Calculated properties

r²SCAN gives orthorhombic Cu7Ag (Pmmm, no. 47) a phonon energy below which half of the resistivity at 77 K lies of 16 meV.
r²SCAN gives Si64Se (P-43m) a volume of 20.2 Å³/atom.